{"compound": "TaOI₂", "space_group": "C2/m", "method": "r²SCAN+D3(BJ)", "electron band mass [m₀]": 0.83}
{"compound": "TiP₂O₆F₂", "space_group": "P3̄m1", "system": "free-standing 2D crystal, 2-layer-thick film", "method": "r²SCAN+D3(BJ)", "electron band mass [m₀]": 1.04}
{"compound": "BiSeBr", "space_group": "P3m1", "system": "sheet, 2 layers", "method": "HSE06+D3", "electron band mass [m₀]": 0.25}
{"compound": "SnO (stannous oxide)", "space_group": "Pca2₁", "method": "EV93", "electron band mass [m₀]": 0.52}
{"compound": "Zn₄CdSeS₃Te", "space_group": "C2", "method": "GGA-PBEsol", "electron band mass [m₀]": 0.11}
{"compound": "HgCd₃SeTe₃", "space_group": "Cm", "method": "r²SCAN", "electron band mass [m₀]": 0.05}
{"compound": "Sr₃NaSb₂H", "space_group": "Immm", "method": "HISS+SOC", "electron band mass [m₀]": 0.62}
{"compound": "Ag₂NaAsO₄", "space_group": "I4̄2m", "method": "HSE", "electron band mass [m₀]": 0.37}
{"compound": "Bi₄O₄TeS", "space_group": "Cmmm", "method": "GGA-PBEsol", "remark": "doubtful: the gap is so narrow that the bands may be inverted", "electron band mass [m₀]": 0.15}
{"compound": "rubidium strontium tin sulfide (Rb₂SrSn₂S₄)", "space_group": "C2/m", "method": "GGA-PBEsol", "electron band mass [m₀]": 0.39}
{"compound": "SnCuSbSe₃", "space_group": "P2₁/m", "method": "HSE", "electron band mass [m₀]": 0.21}
{"compound": "Bi₂SeO₆", "space_group": "Ccce", "method": "SCAN+rVV10", "electron band mass [m₀]": 0.47}
{"compound": "ZrSSe", "space_group": "Pmn2₁", "system": "free-standing 2D crystal, 5-layer-thick film", "method": "rVV10", "electron band mass [m₀]": 0.73}
{"compound": "Cd₃Zn₃S₂SeTe₃", "space_group": "Cm", "method": "OFR2", "electron band mass [m₀]": 0.11}
{"compound": "NbCs₂SeCl₅", "space_group": "I4mm", "method": "GGA-PBEsol", "electron band mass [m₀]": 1.96}
{"compound": "CuLi₂Na₂FrP₂", "space_group": "C2/m", "method": "GGA-PBEsol", "remark": "doubtful", "electron band mass [m₀]": 0.35}